Compound	Space group	Case	Functional	Remark	Result
wurtzite magnesium selenide	-	ε_biax = +0.75% in the (11-20) plane	PET-OMat-S (machine-learned potential)	-	strain-induced change in total energy 0.643 meV/atom; average in-plane stress (tensile positive) 0.502 GPa
SrLaKSSe2	Cmcm, orthorhombic	-	DFT (PBEsol)	doubtful	hole conductivity effective mass (directional harmonic mean) 1.818 mₑ